Calculated properties

We ran LAK on GaVC₂ (gallium vanadium carbide) (space group R3m, no. 160) (on the lattice of AlVC2) and found that its calculated band gap is 0.7 eV.